* Cl-Si(100) surface (2×1, 1 Cl on each dimer atom), etch step (*Si)2(*SiCl)CCl + HCl(g) → (*Si)(*SiCl)CHCl + *SiCl (HCl breaking the C-Si back bond; C in place of the reacting Si atom), 1.18 nm² surface cell: transition-state theory on HSE06-D3(BJ)//r²SCAN+rVV10 (remark: r2SCAN+rVV10 missed its lab check on barriers; a higher saddle may lie on the way) log10 of the rate of crossing the barrier in s⁻¹ (from the gas at 1 Torr, per free site, 25 °C) -27.3, log10 of the rate of crossing the barrier in s⁻¹ (from the gas at 1 Torr, per free site, 250 °C) -14.5, log10 of the rate of crossing the barrier in s⁻¹ (from the gas at 1 Torr, per free site, 600 °C) -7.5, log10 of the rate constant of crossing the barrier in s⁻¹ (from the adsorbed state, 25 °C) -21.4, log10 of the rate constant of crossing the barrier in s⁻¹ (from the adsorbed state, 250 °C) -7.6
* α-cristobalite SiO2(101) surface with 4.9 single silanol groups/nm², reaction O-SiH(NMe2)2* + NH2 → O-Si(NMe2)2* + NH3 (hydrogen abstraction by a radical; following O-H* + SiH(NMe2)3 → O-SiH(NMe2)2* + HNMe2; the grafted Si is bonded to one O of the surface), 1.63 nm² supercell: transition-state theory on HSE06-D3(BJ)//r²SCAN+rVV10 with a CCSD(T) cluster correction (remark: not checked against measurements; depends by tenths of an eV on whether the radical is hydrogen-bonded; depends on whether the radical takes a hydrogen bond) log10 of the rate of crossing the barrier in s⁻¹ (from the gas at 1 Torr, per free site, 100 °C) 2.4, log10 of the rate of crossing the barrier in s⁻¹ (from the gas at 1 Torr, per free site, 200 °C) 2.4, log10 of the rate of crossing the barrier in s⁻¹ (from the gas at 1 Torr, per free site, 300 °C) 2.4, log10 of the rate of crossing the barrier in s⁻¹ (from the gas at 1 Torr, per free site, 400 °C) 2.4, log10 of the rate constant of crossing the barrier in s⁻¹ (from the adsorbed state, 100 °C) 9.8, log10 of the rate constant of crossing the barrier in s⁻¹ (from the adsorbed state, 200 °C) 10.3